When Ga substituting for Si near the Si3N4/Al0.25Ga0.75N interfaces on both polar faces (5.0 Å into the amorphous Si3N4 from interface 2, the N face, (000-1), of Al0.25Ga0.75N against Si3N4, at a site bonded to 4 N) is calculated with TASK (remark: one site in one model; the same calculation in HSE06 missed its lab check), the (0/-1) charge transition level above the VBM of Al0.25Ga0.75N is 1.93 eV.